First-principles data

HSE06 run on 4H-SiC (P63mc), vacancy of Si, 4H polytype, charge -3, spin 1/2, on the quasi-cubic site of Si, about Cs symmetry, nucleus: C with 3 Si at 1.83 to 1.84 Å, with the most spin finished: ¹³C isotropic hyperfine parameter a_iso = 115 MHz, b(¹³C) (where A∥ = a + 2b) = 57.9 MHz, N↑ − N↓ in the atom's Voronoi cell = 0.665 electrons, PAW-sphere s spin population of the atom = 0.027 electrons, Np↑ − Np↓ in the atom's PAW sphere = 0.330 electrons